SiI3OC(CH3)(CHC(CH3)(O))(a) → acac(a) + SiI3(a) on CoSi (100) with Co/Si termination, acac: acetylacetonate by r²SCAN+rVV10//rev-vdW-DF2 (remark: the same calculation in rev-vdW-DF2 missed its lab check; only an estimate, as no saddle converged; the slab's lower magnetic state isn't used; further bonds break past the saddle) → energy of the transition state relative to the gas-phase reactant -2.28 eV
reaction CH2NH2* → CH2* + NH2* on Si/Ti-terminated C54-TiSi2(131) (axes a < b < c) by harmonic transition-state theory on RPBE//rev-vdW-DF2 → log10 of the forward rate constant in s⁻¹ (200 °C) 4.1, log10 of the forward rate constant in s⁻¹ (300 °C) 5.7, log10 of the forward rate constant in s⁻¹ (400 °C) 6.9, log10 of the backward rate constant in s⁻¹ (300 °C, per site at unit coverages) -0.7
a-Si3N4 with 4.3 NH2/nm² and 4.3 NH/nm², reaction N-[C3H7Cl2Si]* + MoCl5 → N-MoCl4* + [C3H7Cl2Si]Cl at a full inhibitor layer of trichloro(propyl)silane (bound by Si(nPr)Cl3 + H* → SiC3H7Cl2* + HCl; 2.6 per nm²), 1.16 nm² cell, gas at 10 Pa by transition-state theory on rev-vdW-DF2//r²SCAN+rVV10 (remark: not checked against measurements; from a constrained structure, not a true saddle; its edge-sharing tetrahedra may be unusually reactive; one patch of a glass that a learned potential made; the slab has a lower form; with estimated vibrations) → log10 of the rate constant of the reaction from the adsorbed state in s⁻¹ (400 °C) -16.5
B4C in Cm, monoclinic, interstitial As atom, in the growth that favours it most, with chemical potentials relative to the elements of -0.51 eV for As by r²SCAN with HSE06 band edges (remark: a lower state may be missing; an unsure finite-size correction; the guest may have taken a host atom's site; not checked against measurements) → formation energy with Fermi level at valence band top (charge +3) 6.42 eV
a free-standing (110) film of 6 cation layers cut from tetragonal (P42/nmc) Hf0.5Zr0.5O2, indexed on a 3.6 × 3.6 × 5.2 Å cell, Hf and Zr in alternate planes, with 2 × (O replaced by 2 F) on each face per 26 Å² cell by r²SCAN+rVV10 (remark: not checked against measurements; it may have no barrier to the lower form; only metastable) → change from the bulk in the spacing between cation layers 1 and 2 (counted from the surface, mean of both faces) 5.5 %, change from the bulk in the spacing between cation layers 2 and 3 (counted from the surface, mean of both faces) -1.7 %, change from the bulk in the spacing between cation layers 3 and 4 (counted from the surface, mean of both faces) 0.4 %
AlN(10-10) with 1 ML NH2 atop surface Al and 1 ML H atop surface N (one per site), band of the symmetric C-H stretch of CH3 bonded to N (5 modes per cell) at the reacting site after the step N-H* + Hf(NMe2)4 → N-Hf(NMe2)3* + HNMe2, 0.9 nm² cell by r²SCAN+rVV10 (remark: noisy force constants; the product may have lower forms) → Cartesian force constant between the bond's two atoms (along the bond) 26.4 eV/Å²
an O vacancy with added H near the interface of amorphous HfO2 on amorphous InGaZnO4, 1.9 Å into the amorphous HfO2 from interface 1 by DFT-HSE06 (remark: one site in one model; includes a wider rearrangement of the stack; a lower structure may be missing; the passivant doesn't stay bonded at the defect; not checked against measurements) → binding energy (positive if bound) relative to interstitial H 5.6 Å into the amorphous HfO2 (Fermi level at the VBM of amorphous InGaZnO4) 0.99 eV, binding energy (positive if bound) relative to interstitial H 5.6 Å into the amorphous HfO2 (Fermi level at the CBM of amorphous InGaZnO4) 0.99 eV
gaseous HfCpBr3, name: tribromo(cyclopentadienyl)hafnium by ωB97M-V//ωB97X-D3(BJ) → Hf 5d share of the extra electron's orbital in the relaxed anion 52 %, C 2p share of the extra electron's orbital in the relaxed anion 20 %, Br 4p share of the extra electron's orbital in the relaxed anion 14 %, share of the extra electron's orbital in the relaxed anion that lies outside the free atoms' occupied shells 12 %, root-mean-square radius of the extra electron's orbital in the relaxed anion 2.0 Å
clean GaP(110) slab, surface P atom (bonded to 3 Ga; level with the surface's top heavy atom; one of 6 alike) by HSE06 ΔSCF on r²SCAN+rVV10 geometries → core-level P 2p3/2 binding energy (from the vacuum level, calibrated to one measured line) 133.47 eV, core-level P 2p3/2 binding-energy shift (relative to the substrate's own line) -0.29 eV
rhombohedral LaAlO3 in R-3c, interstitial Pt by r²SCAN with HSE06 band edges (remark: not converged with the cell's size; a lower state may be missing; spin-orbit coupling matters here, and is left out; less sure for a partly filled d or f shell; r2SCAN misplaces the host's 4f levels; the carriers may be the host's own; a charge may not be stable; the host's gap may be too narrow) → transition level above valence band (+3/+2) 0.42 eV, transition level below conduction band (+3/+2) 4.90 eV
amorphous HfO2 with 6.7×10¹⁴ OH/cm², reaction OH* + benzotriazole → C6H4N3* + H2O, 1.19 nm² cell, gas at 10 Pa by transition-state theory on ωB97M-V//r²SCAN+rVV10 (remark: r2SCAN+rVV10 missed its lab check on sticking probabilities; a lower path may exist; one patch of a glass that a learned potential made; other bonds change too) → Arrhenius activation energy of the reaction from the adsorbed state (250 °C) 0.42 eV, log10 of the rate constant of the reaction from the adsorbed state in s⁻¹ (250 °C) 9.3, log10 of the reverse rate constant in s⁻¹ (250 °C) 12.8, log10 of the forward rate per site in s⁻¹, ignoring the reverse reaction (250 °C) 4.3
gas-phase reaction Si(OCH3)3(CH2CH2CH3) + Si(O)(OSiH3)3 → Si(OCH2)(OCH3)2(CH2CH2CH3) + Si(OH)(OSiH3)3, second reactant: a molecular model of a non-bridging oxygen, which is an Si-O radical; surface modeled: silica by ωB97M-V//ωB97X-D3(BJ) (remark: not checked against measurements) → reaction enthalpy at 298 K -107.9 kJ/mol, Gibbs energy of reaction at 100 °C and 1 bar -106.5 kJ/mol, Gibbs energy of reaction at 200 °C and 1 bar -107.2 kJ/mol, Gibbs energy of reaction at 300 °C and 1 bar -108.2 kJ/mol, Gibbs energy of reaction at 400 °C and 1 bar -109.5 kJ/mol
AlF3/α-AlF3(01-12) with one AlF3 unit added, reaction Al* + 3 F* + 3 H2(g) → AlH3(g) + 3 HF(g) at the added Al atom (originally bonded to 5 F), 1.92 nm² cell by ωB97M-V//r²SCAN+rVV10 (remark: r2SCAN+rVV10 missed its lab check on which materials etch) → overall reaction energy per atom removed 8.37 eV
splitting of CHNH2* into NH2* + CH* on the mixed hafnium/nitrogen-terminated HfN(100) surface by r²SCAN+rVV10//rev-vdW-DF2 (remark: the same calculation in rev-vdW-DF2 missed its lab check; the program warned about an electronic state) → activation barrier from the adsorbed reactant 1.02 eV
the aqueous cleavage of the Si-H bond of Si(SiH3)(SnH3)(OH)-H (a cluster model of SiGeSn) by OH⁻, 3 further explicit waters, etchant at 1 mol/L, associative path by ωB97M-V/SMD//B3LYP-D4 (remark: this method missed its lab check) → electronic energy of the product complex relative to the separated reactants -132.7 kJ/mol
Y3Cu4Ge4 in Immm, orthorhombic, r2SCAN structure, axes a < b < c by PBEsol + Boltzmann transport with a constant mean free path (remark: not checked against measurements) → transverse orbital magnetoresistance Δρ/ρ (averaged over three axes, with field times mean free path at 100 T nm) 1.5 %, transverse orbital magnetoresistance Δρ/ρ (averaged over three axes, with field times mean free path at 1000 T nm) 39 %, longitudinal orbital magnetoresistance Δρ/ρ (averaged over three axes, with field times mean free path at 100 T nm) 0.56 %, longitudinal orbital magnetoresistance Δρ/ρ (averaged over three axes, with field times mean free path at 1000 T nm) 10 %